Simulation summary

- Ba-Rh-Pd compound Ba2RhPd in Cm, (100)-oriented surface: DFT-r2SCAN surface energy 0.5 J/m²
- Sc-W-Re compound Sc3WRe5 in Imma, (001)-oriented surface: DFT-r2SCAN surface energy 3.0 J/m²
- edgarbaileyite (Hg6Si2O7), (021)-oriented surface: DFT-r2SCAN surface energy 0.3 J/m²
- Zr2ON2 in Fddd, (100)-oriented surface: DFT-r2SCAN surface energy 1.0 J/m²
- sodium niobium telluride (NaNbTe2) in R3m, (11-20)-oriented surface: r²SCAN+rVV10 surface energy 0.7 J/m²
- potassium bismuth oxide (K3BiO) in C2/m, (110)-oriented surface: r²SCAN+rVV10 surface energy 0.3 J/m²
- Al3BC in P3m1, (0001)-oriented surface: DFT-r2SCAN surface energy 0.5 J/m²
- Zr4MoGe3 in I4/mcm, (210) surface: DFT (LDA) surface energy 2.2 J/m²